Crystal, Symmetry, Case, Theory, "Electron mobility μe along the most favorable axis, from full electron–phonon matrix elements [cm²/Vs]", Weighted electron mobility μ(m*_DOS/me)^(3/2) [cm²/Vs], Electron momentum relaxation time [fs], Thermopower magnitude at an electron density of 10¹⁸ cm⁻³ from the same model [μV/K], Acoustic phonon contribution to electron resistivity (to the nearest 5%) [%], HSE06 electron DOS effective mass [m₀]
BeMgSe2, "Pna2_1, No. 33", carriers: electrons, "PBEsol, with HSE06's band energies", 420, 42, 54, 250, 10, 0.22
Al2ZnGeN4, "Pmn2_1, No. 31", carriers: both, "PBEsol, with HSE06's band energies", 840, 110, 120, 290, 25, 0.27